Calculated properties

When CrGa3 (#139) is calculated with DFT (PBEsol) (remark: not the ground state), the lowest q = 0 optical phonon frequency ν_opt (minus sign if imaginary) is 85.56 1/cm.